Computed values

Tl2CdF4 in I4/mmm; LDA; V/N 18.0 Å^3/atom
CdMg2Te3 in Cc; PBEsol; low-frequency dielectric constant 8.9
SrAlSiP3 in P21; PBEsol; CBM effective mass 0.62 m_e
TiNbMnRu in Cmm2; r2SCAN; V/N 14.4 Å^3/atom
ZrHfN in Cmmm, No. 65; PET-OMAD-S (machine-learned potential); ΔEf -1.41 eV atom⁻¹
AlGa4Sb5 in I-4m2, No. 119; AM05 (remark: doubtful: the gap is so narrow that the bands may be inverted); harmonic average of the effective mass of holes over crystal directions 0.041 m_e
MoV2Si in Ama2, No. 40; PBEsol; B0 231 GPa
tungsten monohydride in P63/mmc, No. 194, (0001) in-plane biaxial strain of -3%; HSE06; lowest ω_opt(Γ) (< 0 if imaginary) 148.3 cm⁻¹
diniobium carbide in Pnnm, No. 58; MS1; V/N 13.9 Å^3/atom
Ga2AgGe in P4/mmm, No. 123; PBEsol (remark: without LO-TO splitting); highest phonon wavenumber at q = 0 (without LO–TO splitting) 152 cm⁻¹
LiScBaSSe2 in Cmcm, No. 63; r2SCAN; lowest ω_opt(Γ) (< 0 if imaginary) 64.75 cm⁻¹; mean high-frequency relative permittivity 6.239; static refractive index n(0) averaged over directions 2.498
CdBe4S5 in I-4m2, No. 119; PET-OMAD-S (machine-learned potential); B0 85 GPa
Nb5Ti2 in R-3m, No. 166; RPA@r2SCAN; ΔEf 0.02 eV atom⁻¹
VRuAuZn in F-43m; r2SCAN; V/N 14.5 Å^3/atom
Ga2MoVTa2 in P-4m2, No. 115, in the Hf2VMoGa2 lattice; PBEsol+DMFT; largest paramagnetic-state d-shell local moment at long times 0.148 Bohr magnetons; largest instantaneous d-shell moment m_inst 1.829 Bohr magnetons; mass enhancement factor 1.099
MoZrN in P4/nmm, No. 129; SG4; elastic tensor component C33 484.7 GPa; elastic tensor component C44 117.2 GPa; Hill-averaged Poisson ratio 0.267; polycrystalline longitudinal sound velocity 7.371 km/s; transverse elastic wave velocity in the polycrystal 4.158 km/s; elastic Debye temperature θD 583.1 K
paramontroseite VO2 in Pnma, +1% biaxial strain in the (001) plane; HISS; highest spin moment of any atom 0.879 Bohr magnetons; strain energy 2.022 meV per atom; mean in-plane normal stress in the tension-positive convention 3.219 GPa
L12 YAl3; r2SCAN; D_calc 3.687 g/cm³; avg. NN distance rNN 3.002 Å; lattice parameter a 4.245 Å; ⟨d⟩ from the Al site to its 12 NNs 3.002 Å [observed: YAl3 (hexagonal, high-temperature): density 3.6 g/cm³]
Bi2Ca3Sr2O2 in P-4m2, No. 115; r2SCAN; CBM effective mass 0.21 m_e
BiP3S6 in P21/m, No. 11; r2SCAN+D3(BJ); ΔEf -0.16 eV atom⁻¹
VSr3AsO8 in R3m, No. 160; HSE06; ΔEf -2.66 eV atom⁻¹
Sn7C in Pmm2, -0.75% uniaxial strain along [001]; HSE06; lowest ω_opt(Γ) (< 0 if imaginary) 37.02 cm⁻¹
Ru2Ta in P63/mmc, No. 194; r2SCAN; ΔEf -0.20 eV atom⁻¹
TiNbFe in Imma; r2SCAN; calculated band-gap energy 0.00 eV
Ti3TeO5 in P31m; r2SCAN+D3(BJ); harmonic average of the effective mass of holes over crystal directions 2.111 m_e
Sn2InNi3 in P6/mmm, No. 191, (0001) in-plane biaxial strain of +3%; vdW-DF-cx; V/N 18.0 Å^3/atom
In2GaNaF6 in R-3m, No. 166; r2SCAN; harmonic average of the effective mass of holes over crystal directions 1.877 m_e
YSeO3F in P21/m; PBEsol (remark: without LO-TO splitting); highest phonon wavenumber at q = 0 (without LO–TO splitting) 838 cm⁻¹
Cd3HgSe3Te in P3m1; PBEsol; V/N 29.7 Å^3/atom
Mg2Cl3Br in Pmm2, No. 25; r2SCAN+D3(BJ) (remark: doubtful); harmonic average of the effective mass of holes over crystal directions 1.817 m_e
Mo2W in Fmmm, No. 69; HSE06; V/N 15.5 Å^3/atom
In3AlTe4 in Pm-3m, No. 221; PET-OMat-S (machine-learned potential); ΔEf -0.26 eV atom⁻¹